Computed values

Q: What does r²SCAN give for Al1 As1 In1 P1 [P3m1] (-4.5% axial strain along [1-100] at fixed cross-section)?
A: The average nearest-neighbor distance ⟨dNN⟩ is 2.402 Å, the distance from aluminum to the closest atom in its first coordination shell is 2.345 Å and the longest center-to-vertex distance in the Al coordination polyhedron is 2.450 Å.

Task: estimate the r²SCAN result for Ag1 Au2 Ga1 [I4/mmm] (lattice fixed to that of Pt2AgGa).
Answer: average nearest-neighbor distance ⟨dNN⟩ 2.746 Å and ⟨d⟩ from the Au site to its 12 NNs 2.795 Å

Task: estimate the r²SCAN result for Al2 C1 Ti6 [P4/mmm] (lattice fixed to that of Ti6Ga2C).
Answer: average nearest-neighbor distance ⟨dNN⟩ 2.411 Å and ⟨d⟩ from the Al site to its 12 NNs 2.887 Å

Q: What does GGA-PBEsol give for Bi1 Rb1 Se2 [R-3m] (lattice fixed to that of RbBiS2)?
A: The average nearest-neighbor distance ⟨dNN⟩ is 2.972 Å and the ⟨d⟩ from the Se site to its 3 NNs is 2.889 Å.

Q: What does r²SCAN give for Hf1 O6 Pb2 Sn1 [Imm2] (lattice fixed to that of Pb2HfTiO6)?
A: The average nearest-neighbor distance ⟨dNN⟩ is 2.086 Å and the ⟨d⟩ from the Sn site to its 6 NNs is 2.049 Å.

Task: estimate the r²SCAN result for Ca2 O7 S1 Y4 [R3m] (lattice fixed to that of Ca2In4SO7).
Answer: average nearest-neighbor distance ⟨dNN⟩ 2.230 Å and average distance from the Y site to its first coordination shell 2.232 Å

Q: What does r²SCAN give for Cu2 Mg1 Pd3 [P-3m1] (lattice fixed to that of Pd3AgCu2)?
A: The average nearest-neighbor distance ⟨dNN⟩ is 2.682 Å and the ⟨d⟩ from the Mg site to its 12 NNs is 2.734 Å.

Task: estimate the r²SCAN result for SrAgI2Br [C2] (on the lattice of BaAgI2Br).
Answer: average nearest-neighbor distance ⟨dNN⟩ 2.885 Å and ⟨d⟩ from the Sr site to its 8 NNs 3.551 Å